DFT-r2SCAN gives TaAg2Au8 [Immm] a resistivity times mean free path along worst axis of 27.7 ×10⁻¹⁶ Ω m².
DFT-r2SCAN gives Ti6Nb2Mo [P-3m1] a resistivity times mean free path along worst axis of 10.8 ×10⁻¹⁶ Ω m² and a spin polarisation of current of 22 %.
DFT-r2SCAN predicts that Y2Cu4AlGe3 [P-4m2] has a resistivity times mean free path along worst axis of 21.9 ×10⁻¹⁶ Ω m².
DFT-r2SCAN predicts that Ca2YHfAs4 [P2/m] has a resistivity times mean free path along worst axis of 49.8 ×10⁻¹⁶ Ω m².